crystal & space group & theory & result \\
\hline
LiSn(PO$_4$)(OH) & #2 & r2SCAN meta-GGA & shortest H–O distance 1.00 Å; shortest P–O distance 1.52 Å; shortest Li–O distance 1.95 Å; shortest Sn–O distance 2.03 Å \\
Sr6NiPd & P-31c & r2SCAN meta-GGA & shortest Sr–Ni distance 2.98 Å; shortest Sr–Pd distance 3.05 Å \\